Simulation summary

crystal & symmetry & functional & result \\
\hline
Bi$_{2}$SeTe$_{2}$ & P2$_{1}$/m, No. 11 & r²SCAN+rVV10 & average QTAIM atomic volume of Bi 26.9 Å³; average QTAIM atomic volume of Te 39.0 Å³; average QTAIM atomic volume of Se 33.3 Å³ \\
Fe$_{3}$Ni$_{2}$ & Pmna, No. 53 & r²SCAN & average QTAIM atomic volume of Fe 11.2 Å³; average QTAIM atomic volume of Ni 11.7 Å³ \\
MgNH & P6/m & r²SCAN & average QTAIM atomic volume of Mg 5.5 Å³; average QTAIM atomic volume of N 22.1 Å³; average QTAIM atomic volume of H 4.9 Å³ \\
F$_{8}$HgNa$_{6}$ & Fm$\bar{3}$m, No. 225 & r²SCAN & average QTAIM atomic volume of Na 8.1 Å³; average QTAIM atomic volume of Hg 17.5 Å³; average QTAIM atomic volume of F 17.0 Å³ \\
hexagonal Cl$_{3}$MnRb & P6$_{3}$/mmc, No. 194 & r²SCAN+U+rVV10 & average QTAIM atomic volume of Rb 28.2 Å³; average QTAIM atomic volume of Mn 10.9 Å³; average QTAIM atomic volume of Cl 30.2 Å³ \\
AtBr$_{3}$Eu$_{2}$ & P6$_{3}$mc, No. 186 & r²SCAN+rVV10 & average QTAIM atomic volume of Eu 21.9 Å³; average QTAIM atomic volume of At 55.3 Å³; average QTAIM atomic volume of Br 41.7 Å³ \\
AlHfIrMg & F$\bar{4}$3m, No. 216 & r²SCAN & average QTAIM atomic volume of Mg 5.4 Å³; average QTAIM atomic volume of Hf 14.6 Å³; average QTAIM atomic volume of Ir 34.7 Å³; average QTAIM atomic volume of Al 10.5 Å³ \\
AlBr$_{2}$Cl & Amm2, No. 38 & r²SCAN+rVV10 & average QTAIM atomic volume of Al 4.6 Å³; average QTAIM atomic volume of Br 35.6 Å³; average QTAIM atomic volume of Cl 31.1 Å³ \\
Al$_{3}$Ca$_{3}$PtSn$_{2}$ & P$\bar{6}$2m, No. 189 & r²SCAN & average QTAIM atomic volume of Ca 13.9 Å³; average QTAIM atomic volume of Pt 38.7 Å³; average QTAIM atomic volume of Al 14.8 Å³; average QTAIM atomic volume of Sn 38.9 Å³ \\
La2MgSi3 & Fmmm & r²SCAN & average QTAIM atomic volume of La 24.7 Å³; average QTAIM atomic volume of Mg 8.6 Å³; average QTAIM atomic volume of Si 27.2 Å³ \\
monoclinic WO3 & P21/c & r²SCAN & average QTAIM atomic volume of W 9.0 Å³; average QTAIM atomic volume of O 14.6 Å³ \\
Ru$_{2}$ScZr$_{2}$ & Cmcm, No. 63 & r²SCAN & average QTAIM atomic volume of Sc 10.9 Å³; average QTAIM atomic volume of Zr 16.3 Å³; average QTAIM atomic volume of Ru 23.8 Å³ \\
BaPd4As6 & C2/c & r²SCAN & average QTAIM atomic volume of Ba 24.4 Å³; average QTAIM atomic volume of Pd 19.3 Å³; average QTAIM atomic volume of As 20.0 Å³ \\
AgGaPd$_{5}$ & P4/mmm, No. 123 & r²SCAN & average QTAIM atomic volume of Pd 16.9 Å³; average QTAIM atomic volume of Ag 15.4 Å³; average QTAIM atomic volume of Ga 11.1 Å³ \\
Ca$_{2}$Ni$_{3}$ & Cmce, No. 64 & r²SCAN & average QTAIM atomic volume of Ca 14.1 Å³; average QTAIM atomic volume of Ni 20.2 Å³ \\
Al$_{7}$Fe$_{5}$La & Imm2, No. 44 & r²SCAN & average QTAIM atomic volume of La 20.4 Å³; average QTAIM atomic volume of Fe 17.2 Å³; average QTAIM atomic volume of Al 13.0 Å³ \\